Simulation summary

- 4H-silicon carbide, relaxed from P63mc polymorph 1: GFN1-xTB (tight binding) energy relative to the R3m phase 10.57 meV per atom